Within r2SCAN ΔSCF on HSE06 geometries, a Si atom (bonded to 4 O at 1.60 to 1.62 Å; 4.0 Å from the defect's centre; 2.4 Å into the amorphous SiO2 from the interface) at interstitial H (charge -1; 0.6 Å into the amorphous SiO2 from the interface) in a stack of (111)Si/SiO2 structure (remark: atoms' shifts narrowly missed their lab check; one small model of the interface; a lower structure may be missing; the frozen core made Si's shifts 12% too large in test molecules; includes this model's interface dipole) is found to have a Si 2p binding energy minus its mean over interior atoms of the silicon without the defect of 3.12 eV.